Computed values

formula, symmetry, system, method, unit-cell edge length a [Å], c [Å], average nearest-neighbor distance at the 6-coordinate dopant site [Å], atomic volume change ΔΩ/Ω0 [%]
Sc6InN7, I4/mmm, "O_N (site 2 of 4), x_O = 14.3%", DFT (r2SCAN), 3.186, 31.77, 2.273, -0.447